compound & symmetry & method & result & experiment \\
\hline
rhombohedral LiYO$_{2}$ & R-3m, No. 166 & r2SCAN & ρ$_{calc}$ 4.35 g/cc; E$_{hull}$ (compound itself excluded from the hull) 106 meV per atom; atomization energy per atom 5.91 eV per atom & LiYO2 (phase not stated): density = 4.12 g/cm³ \\
KAcO2 & P63/mmc & r2SCAN & ρ$_{calc}$ 6.09 g/cc; atomization energy per atom 5.28 eV per atom & - \\
TaO(PO4) & Pnma & r2SCAN & ρ$_{calc}$ 4.75 g/cc; E$_{hull}$ (compound itself excluded from the hull) -173 meV per atom; atomization energy per atom 6.46 eV per atom & - \\
BeSn(BO3)F & P3 & r²SCAN+rVV10 & ρ$_{calc}$ 4.02 g/cc; atomization energy per atom 5.82 eV per atom & - \\
monoclinic KIO$_{3}$ & Pc, No. 7 & r²SCAN+rVV10 & ρ$_{calc}$ 4.14 g/cc & KIO3 (P1): density = 3.89 g/cm³ (298 K) \\
hexagonal Pd$_{3}$HgTlPb & P-6m2, No. 187 & r2SCAN & ρ$_{calc}$ 12.01 g/cc; E$_{hull}$ (compound itself excluded from the hull) 17 meV per atom; atomization energy per atom 3.18 eV per atom; density of states at the Fermi level 0.54 per eV per atom & - \\
Rb3TlPb4O6 & R3 & r2SCAN & ρ$_{calc}$ 6.87 g/cc; atomization energy per atom 3.60 eV per atom & - \\
tetragonal Lu$_{3}$MgRu$_{2}$ & P4/mmm, No. 123 & r2SCAN & ρ$_{calc}$ 9.91 g/cc; E$_{hull}$ (compound itself excluded from the hull) -11 meV per atom; atomization energy per atom 4.96 eV per atom; density of states at the Fermi level 0.61 per eV per atom & - \\
trigonal BaAlSnH & P3m1, No. 156 & r2SCAN & ρ$_{calc}$ 4.81 g/cc; E$_{hull}$ (compound itself excluded from the hull) -91 meV per atom; atomization energy per atom 3.42 eV per atom & - \\
tetragonal Ag$_{2}$ZnSnS$_{4}$ & I-4, No. 82 & r²SCAN+rVV10 & ρ$_{calc}$ 4.85 g/cc; E$_{hull}$ (compound itself excluded from the hull) 8 meV per atom; atomization energy per atom 3.46 eV per atom & density = 4.822 g/cm³ (pirquitasite, X-ray density, natural mineral) \\
orthorhombic YRh & Pnma, No. 62 & r2SCAN & ρ$_{calc}$ 7.60 g/cc; atomization energy per atom 5.57 eV per atom; density of states at the Fermi level 0.306 per eV per atom & - \\
Y4Ir3 & I-43d & PBE & ρ$_{calc}$ 9.74 g/cc; E$_{hull}$ (compound itself excluded from the hull) 67 meV per atom; atomization energy per atom 6.25 eV per atom; density of states at the Fermi level 0.48 per eV per atom & - \\